Computed values

With DFT-HSE06, we obtain for HfGeSn4N8 (Pm) (remark: doubtful: it includes the strain energy of another functional's geometry) a formation energy referenced to the P21/m phases of GeSn2N4 and HfSn2N4 of 31.04 meV per atom.